When interstitial N2 in amorphous In-Zn-O (In:Zn = 1:5) (charge 0, as an N2 molecule, with N bonded to Zn at 2.33 Å, Zn at 2.47 Å, and N bonded to Zn at 2.40 Å, Zn at 2.45 Å) is calculated with r2SCAN (remark: a learned potential made the glass), the N-N bond length is 1.102 Å, the highest harmonic wavenumber of the defect's atoms, with the host held is 2273 cm-1 and the mean Bader charge of that N is -0.11 e.
We ran r2SCAN on an interstitial N2 molecule in amorphous In-Zn oxide (In:Zn = 1:2) (charge 0, as an N2 molecule, with N bonded to no metal, and N bonded to no metal) (remark: a learned potential made the glass) and found that its N-N bond length is 1.096 Å, its highest harmonic wavenumber of the defect's atoms, with the host held is 2362 cm-1 and its mean Bader charge of that N is -0.05 e.